Calculated properties

Within evGW0@r2SCAN, SrAu$_{2}$O$_{2}$ [I4$_{1}$/amd] is found to have a calculated smallest valence-to-conduction band gap at the same k-point of 2.316 eV.
Within MACE-MPA-0 (machine-learned potential), Zr2PdCu3Al2 [P3m1] is found to have a bulk modulus of 130 GPa.
ScTaMoIr [F-43m] was studied in HSE06, where its lowest Γ-point phonon frequency excluding acoustic modes (imaginary reported as negative) equals 136.0 cm-1.
Within HSE06, MgSn [Pm-3m] is found to have a density of states within about 0.2 eV of the Fermi energy of 0.400 states/eV per atom.
In$_{3}$Ga$_{4}$P$_{3}$Sb$_{4}$ [R3m] was studied in PBEsol, where its heat of formation equals -0.09 eV atom⁻¹.
Rb$_{2}$AgCrI$_{6}$ [P-3m1] (FM) was studied in rMGGAC, where its magnetic moment per atom equals 0.30 μB/atom.
TaAl [Pm-3m] was studied in HSE06, where its density of states within about 0.2 eV of the Fermi energy equals 0.812 states/eV per atom.
MgCdSeTe [R3m] (biaxial ε$_{∥}$ = +1%, (10-10) plane) was studied in r²SCAN, where its strain energy E$_{s}$ equals 1.141 meV per atom and its average in-plane normal stress (+ tensile, − compressive) equals 0.658 GPa.